Computed values

r2SCAN+rVV10 run on Ge(110), with one H on each top Ge atom, after replacing 8.8 H per nm² by Br, 1.36 nm² cell (remark: a rebuilt layer, which a real surface needn't reach; from a provisional projection) finished: mean ICOHP of the intact Ge–Ge back bonds before modification, for surface Ge bonded to 1 Br of the added atoms = -5.30 eV, mean ICOHP of the intact Ge–Ge back bonds after modification, for surface Ge bonded to 1 added Br = -5.19 eV